Task: estimate the vdW-DF-cx result for ordered GeS0.5Se0.5 in P2_1/m, no. 11.
Answer: direction-averaged hole mass mh (harmonic mean) 0.407 m0

Q: What does DFT (PBEsol) give for Au incorporated on the Mg sublattice (site 2 of 2) in Mg2Cd3Zn3O8 in P3m1, no. 156 (25% Au doping)?
A: The a-axis lattice constant is 3.339 Å, the lattice parameter c is 22.49 Å, the average distance from the impurity site to the 4 nearest atoms is 2.326 Å and the change in cell volume per atom is 1.381 %.

Task: estimate the DFT (PBEsol) result for the (001) surface of Ti2NbN3 in Immm (9.1 Å film).
Answer: surface energy σ 2.8 J m⁻²

Q: What does DFT (PBEsol) give for a slab cut parallel to the (11-20) plane of InBP2 (thickness: approx. 7 Å, indexing: ordered cell, substitution: N for outermost P)?
A: The electron affinity is 4.1 eV.

As measured, BAs (F-43m) has a band gap of 1.81 eV (cubic).
Task: estimate the DFT (PBEsol) result for cubic BAs.
Answer: calculated band-gap energy 1.1 eV

Task: estimate the DFT (PBEsol) result for YAl4N5 in C2/m, no. 12.
Answer: volume 10 Å³ per atom

Task: estimate the SevenNet-l3i5 (machine-learned potential) result for W incorporated on the Mo sublattice in MoNbSe4 in P-6m2, no. 187 (1-in-4 replacement) (remark: doubtful: it includes the strain energy of another functional's geometry).
Answer: substitutional energy 0.3 eV

Task: estimate the WC result for 2H-Si(10-10) surface (slab thickness 9.9 Å, H-passivated).
Answer: ionization potential (IP) 4.6 eV

Q: What does rev-vdW-DF2 give for a sheet of 2H-MoTe2 in P63/mmc (3 layers)?
A: The electron effective mass m* is 0.53 m0.

Task: estimate the DFT-LDA result for Ca2ZnWO6 in P2_1/c, no. 14.
Answer: volume 11 Å³ per atom

Q: What does DFT (PBEsol) give for ordered W0.5Mo0.5S2 in Cmmm, no. 65?
A: The density of states N(E) averaged over approximately EF ± 0.4 eV is 0.560 states/eV per atom.

Task: estimate the PBE0+D3(BJ) result for YInAlN3 in P3m1, no. 156.
Answer: calculated band-gap energy 3.4 eV